First-principles data

Within r2SCAN, Co2AuCuN (P4/mmm) is found to have a mean density of states in a window of roughly ±0.4 eV centred on EF of 0.457 states/eV per atom, a spin polarisation of the electronic states near the Fermi level of -54.64 % and a max. atomic spin moment ms of 1.565 μ_B.
InGaAl2B2As6 (Pm) was studied in HSE06, where its computed energy gap equals 0.80 eV.
Within HISS, a Mn atom occupying a Rh lattice site (Mn_Rh) in NbRh (P4/mmm) (1 in 16) is found to have a mean density of states in a window of roughly ±0.4 eV centred on EF of 0.580 states/eV per atom, a spin polarisation of the electronic states near the Fermi level of -2.20 % and a max. atomic spin moment ms of 4.368 μ_B.
Within PBEsol, Sn substituting for In (next to 2 Ca, 8 In and 2 Rh) in CaRhIn4 (Pmma) (1 in 16) is found to have a mean density of states in a window of roughly ±0.4 eV centred on EF of 0.253 states/eV per atom.
A Ca atom occupying a Ba lattice site (Ca_Ba) in Ba3Nb4O12 (Im-3m) (1 in 6) was studied in BLYP (remark: doubtful), where its mean density of states in a window of roughly ±0.4 eV centred on EF equals 0.176 states/eV per atom.
Within SOGGA, the La2Pd2Au3(001) surface (C2/m) (20.1 Å film) is found to have a surface energy per unit area of 1.39 J/m^2.
Within HSE06, a Cl atom occupying an O lattice site (Cl_O) (6-fold site) in K3NO3 (I4cm) (1 in 12) (remark: doubtful) is found to have a computed width of the largest electronic gap close to EF of 0.872 eV.
Within HSE06, ZrTi5Ga2C2 (Amm2) is found to have an average volume per atom of 14.5 Å³/atom.
An In atom occupying a Si lattice site (In_Si) (site 5 of 5) in SnSi5N8 (Pm) (1 in 10) was studied in r2SCANh, where its computed width of the largest electronic gap close to EF equals 2.778 eV, its computed HOMO-LUMO gap equals 0.587 eV, its M_tot per cell equals 1 μ_B and its max. atomic spin moment ms equals 0.480 μ_B.
The (100) surface of Mo2PtPd6 (C2/m) (11.0 Å film) was studied in PBEsol, where its mean density of states in a window of roughly ±0.2 eV centred on EF equals 0.888 states/eV per atom.
Within r2SCAN+rVV10, the Rh3Sn4(100) surface (C2/m) (12.5 Å film) is found to have a mean density of states in a window of roughly ±0.2 eV centred on EF of 0.447 states/eV per atom.
Within r2SCAN, the BaO(10-10) surface (P63/mmc) (15.6 Å film) is found to have an EA of 0.81 eV. When BaO (Fm-3m) is measured, the electron affinity is 1.3 eV.